First-principles data

substrate-free Hf0.5Zr0.5O2 film with a thickness of 6 cation layers, cut parallel to the (001) plane of the polar Pca21 crystal, polar axis c, Hf and Zr in alternate planes, at -3% biaxial strain, with 1 × (OH⁻ added on the positive face and H⁺ added on the negative face) per 25 Å² cell; HSE06 on r²SCAN+rVV10 geometries (remark: this method missed its lab check; sensitive to the arrangement of H; the k-mesh can miss a band edge); ionisation energy I from bulk E_v at the surface with positive bound charge 7.42 eV; ionisation energy from the bulk band edge (polarisation's negative face) 8.01 eV
t-HfO2 (112) slab in vacuum (P42/nmc, 8 cation layers), atomic oxygen chemisorbed as peroxide, 1 per side in each 36 Å² surface cell, axes of the 3.6 × 3.6 × 5.2 Å cell; r²SCAN+rVV10 (remark: not checked against measurements; the k-mesh can miss a band edge); IE (higher-E_vac face) 6.96 eV; surface ionization potential on the side where the vacuum level lies lower 5.90 eV; electron affinity E_ea of the termination with the higher vacuum energy 3.84 eV; electron affinity (EA) on the lower-vacuum-level side 2.78 eV; computed band gap (counting any surface states) 3.12 eV
a free-standing (10-10) film of 5 cation layers cut from wurtzite (P63mc) ZnO, bare; r²SCAN+rVV10 (remark: not checked against measurements; the k-mesh can miss a band edge); ionisation energy (mean of both faces) 5.92 eV; E_vac − E_CBM averaged over both faces 4.75 eV; computed band gap (counting any surface states) 1.16 eV
substrate-free ZrO2 film with a thickness of 8 cation layers, cut parallel to the (110) plane of the polar Pca21 crystal, polar axis [001], NH occupying surface O sites at a coverage of 3 per 37 Å² on each face; HSE06 on r²SCAN+rVV10 geometries (remark: not checked against measurements; sensitive to the arrangement of H; the k-mesh can miss a band edge); IE (higher-E_vac face) 5.93 eV; surface ionization potential on the side where the vacuum level lies lower 5.41 eV; electron affinity E_ea of the termination with the higher vacuum energy 1.47 eV; electron affinity (EA) on the lower-vacuum-level side 0.94 eV; computed band gap (counting any surface states) 4.47 eV